DFT results

When the cyclic surface species cyclo[C(CH2CH3)(Si)CHCHCHCH] on the mixed cobalt/silicon-terminated CoSi2(110) face is calculated with rev-vdW-DF2, the shortest interfacial Si–Co bond, adsorbate Si to surface Co is 2.52 Å, the shortest bond from adsorbate Si to surface Si is 2.57 Å, the longest carbon-carbon bond length in the adsorbate is 1.53 Å and the internal C-Si bond length of the adsorbate is 1.98 Å.